DFT results

formula & system & functional & remark & calculated dopant-induced band-gap change ΔEg between host-derived band edges [eV] \\
\hline
GaAs (F-43m) with Hf on 6.25% of the Ga sites (1.4×10²¹ cm⁻³) & periodic array of neutral dopants, at the undoped r2SCAN lattice, no spin-orbit coupling & LAK on r2SCAN geometries & not checked against measurements & 0.319 \\
substitutionally Ti-doped Zn₂SnO₄ (P₄₁₂₂) (12.5% of Sn sites, 1.5×10²¹ cm⁻³) & non-SOC calculation, ordered array of neutral impurities, host at its undoped r2SCAN lattice constants & LAK on r2SCAN geometries & the same calculation in HSE06 missed its lab check; other states lie between the host-like edges & 0.161 \\
Ge:V (Fd-3m, [V] = 6.8×10²⁰ cm⁻³, 1.56% of Ge sites) & periodic dopants in charge state q = 0, undoped lattice parameters from r2SCAN, w/o SOC, CB edge taken as Ec(L) & LAK on r2SCAN geometries & the same calculation in HSE06 missed its lab check & 0.159 \\
W-substituted rutile GeO₂ (P42/mnm) ([W] = 1.5×10²¹ cm⁻³, 4.17% of Ge sites) & neutral dopants repeated periodically, r2SCAN lattice constants of the undoped host, site symmetry mmm (D2h), SOC neglected & HSE06 on r2SCAN geometries & this method missed its lab check; another form is close in energy, and other methods may prefer it; other states lie between the host-like edges & 0.197 \\
GaAs (F-43m) with Ti on 3.12% of the Ga sites (6.9×10²⁰ cm⁻³) & periodic array of neutral dopants, at the undoped r2SCAN lattice, site symmetry -42m, no spin-orbit coupling & TASK on r2SCAN geometries & not checked against measurements; another form is close in energy, and other methods may prefer it; other states lie between the host-like edges & 0.144 \\
Si3Ge (P-4m2) with Be on 2.08% of the Si sites (7.5×10²⁰ cm⁻³) & ordered alloy, periodic array of neutral dopants, site beside 2 Si and 2 Ge, at the undoped r2SCAN lattice, site symmetry mm2, no spin-orbit coupling & LAK on r2SCAN geometries & the same calculation in HSE06 missed its lab check; another form is close in energy, and other methods may prefer it & -0.099 \\
cubic BN (F-43m) doped with C on 3.12% of the N sites (2.7×10²¹ cm⁻³) & ordered doping, neutral -43m-symmetry centers, lattice parameters constrained to undoped r2SCAN values, excluding spin-orbit coupling & r2SCAN meta-GGA & the same calculation in HSE06 missed its lab check; another form is close in energy, and other methods may prefer it & -0.243 \\
In₂O₃ (cubic, Ia-3) with a substitutional Mn content of 9.5×10²⁰/cm³ (3.12% of In lattice sites) & neutral dopants periodically arranged on sites of symmetry 2 with 6-fold oxygen coordination, undoped lattice constants from r2SCAN, SOC omitted & r2SCAN meta-GGA & not checked against measurements; another form is close in energy, and other methods may prefer it; other states lie between the host-like edges & 0.064 \\
Mg-substituted GaAlAs₂ (P-4m2, 3.12% of Ga atoms replaced, dopant density 3.4×10²⁰ cm⁻³) & ordered alloy phase, periodic dopants in the neutral charge state, undoped r2SCAN lattice vectors, spin-orbit effects omitted & r2SCAN meta-GGA & the same calculation in HSE06 missed its lab check & 0.010 \\
P6_3mc GaN with a substitutional Hf_Ga concentration of 6.1×10²⁰ cm⁻³ (1.39% of Ga sites) & non-SOC calculation, ordered array of neutral impurities, host at its undoped r2SCAN lattice constants & LAK on r2SCAN geometries & the same calculation in HSE06 missed its lab check & 0.033 \\
F-43m phase of BAs with O-for-As substitution at 3.12% of the As positions (doping level 1.1×10²¹ cm⁻³) & periodic neutral dopants on C2v sites, pristine r2SCAN cell, no SOC & TASK on r2SCAN geometries & not checked against measurements; another form is close in energy, and other methods may prefer it; other states lie between the host-like edges & 0.176 \\
F-43m AlP host with tellurium incorporated at 3.12% of the phosphorus lattice positions (7.6×10²⁰ cm⁻³) & non-SOC calculation, ordered array of neutral impurities, host at its undoped r2SCAN lattice constants & LAK on r2SCAN geometries & the same calculation in HSE06 missed its lab check & -0.022 \\
cubic SrTiO₃ (Pm-3m) doped with La on 3.7% of the Sr sites (6.2×10²⁰ cm⁻³) & non-SOC calculation, ordered array of neutral impurities, host at its undoped r2SCAN lattice constants & r2SCAN meta-GGA & the same calculation in HSE06 missed its lab check; forms that distort the whole host were lower & 0.071 \\
V-substituted 3C-SiC (F-43m) at a doping level of 3.0×10²¹ atoms/cm³ (6.25% of Si lattice positions) & ordered doping, neutral -42m-symmetry centers, lattice parameters constrained to undoped r2SCAN values, excluding spin-orbit coupling & r2SCAN meta-GGA & not checked against measurements; another form is close in energy, and other methods may prefer it; other states lie between the host-like edges & 0.238 \\
rutile GeO2 (P42/mnm) with Cl on 3.12% of the O sites (2.2×10²¹ cm⁻³) & periodic array of neutral dopants, at the undoped r2SCAN lattice, no spin-orbit coupling & HSE06 on r2SCAN geometries & this method missed its lab check & -0.220 \\
F-43m InSb host with tin incorporated at 6.25% of the indium lattice positions (9.0×10²⁰ cm⁻³) & neutral dopants in a periodic supercell, lattice constants fixed at the undoped r2SCAN+rVV10 values, without SOC & TASK on r2SCAN geometries & the same calculation in HSE06 missed its lab check & -0.142 \\